Calculated properties

MACE-MPA-0 (machine-learned potential) predicts that a sheet of TaS2 (+2.4% uniaxial strain in its plane, at right angles to a shortest lattice vector) has an E_strain of 4.498 meV per atom and a σ_2D (uniaxial, tensile positive) of 1.886 N/m. PET-OMat-S (machine-learned potential) gives SrHOF in P63mc (+1.5% shear deformation between [1-100] and [11-20]) an E_strain of 0.155 meV per atom and a shearing stress of 0.283 GPa. PET-OMat-S (machine-learned potential) gives ordered Ta2.75Nb0.25Cr in Pm-3m (+2% [111] uniaxial strain, lateral dimensions fixed) an E_strain of 4.488 meV per atom and an applied uniaxial stress (σ > 0 for tension) of 4.226 GPa. PET-OMat-S (machine-learned potential) gives WMoP2As2 in Cm (biaxially strained by +1.5% in the (010) plane) an E_strain of 6.102 meV per atom and a mean in-plane normal stress in the tension-positive convention of 4.084 GPa. DFT-PBEsol gives Fe7Al in I4/mmm (biaxially strained by +2.4% in the (001) plane) an E_strain of 7.103 meV per atom and a mean in-plane normal stress in the tension-positive convention of 3.784 GPa. r2SCAN+rVV10 gives HfPt2Se5Te in P3m1 (biaxially strained by +1.5% in the (0001) plane) an E_strain of 5.076 meV per atom and a mean in-plane normal stress in the tension-positive convention of 2.217 GPa. MACE-MPA-0 (machine-learned potential) gives Fe2PdMn6 in C2/m ((001) in-plane biaxial strain of +1.6%, no out-of-plane cell relaxation) (remark: not the ground state) an E_strain of 5.780 meV per atom and a mean in-plane normal stress in the tension-positive convention of 4.540 GPa. DFT-PBEsol gives Pb3Si3N8 in P-6 (biaxially strained by -1.6% in the (0001) plane) an E_strain of 5.636 meV per atom and a mean in-plane normal stress in the tension-positive convention of -4.013 GPa. DFT-PBEsol gives PbCd2ZnSe4 in Cm (biaxially strained by -0.8% in the (010) plane) an E_strain of 0.850 meV per atom and a mean in-plane normal stress in the tension-positive convention of -0.529 GPa. DFT-PBEsol gives Mg2Hf2Pt4SbAs3 in C2 (biaxially strained by -0.8% in the (001) plane) an E_strain of 1.507 meV per atom and a mean in-plane normal stress in the tension-positive convention of -1.530 GPa. rVV10 gives C5FeO5 in C2/c (biaxially strained by -2.4% in the (100) plane) an E_strain of 1.334 meV per atom and a mean in-plane normal stress in the tension-positive convention of -0.627 GPa. DFT-HSE06 gives L12 TiPd3 in Pm-3m (-1.2% biaxial strain in the (111) plane) an E_strain of 5.448 meV per atom and a mean in-plane normal stress in the tension-positive convention of -5.061 GPa. MACE-MPA-0 (machine-learned potential) predicts that SiO2 in Fd-3m (+4.5% uniaxial strain along [111]) has an E_strain of 22.61 meV per atom and an applied uniaxial stress (σ > 0 for tension) of 9.418 GPa. DFT-PBEsol predicts that BaCaSr2Zn2Bi4 in Cm (biaxially strained by -1.5% in the (001) plane) has an E_strain of 2.699 meV per atom and a mean in-plane normal stress in the tension-positive convention of -0.857 GPa. DFT-PBEsol predicts that Zr8Co2N in C2/m (-1.2% uniaxial strain parallel to [010]) has an E_strain of 1.292 meV per atom and an applied uniaxial stress (σ > 0 for tension) of -1.908 GPa. GFN1-xTB (tight binding) predicts that GaAl3SbAs3 in P3m1 (biaxially strained by -1.2% in the (0001) plane) has an E_strain of 2.735 meV per atom and a mean in-plane normal stress in the tension-positive convention of -1.618 GPa.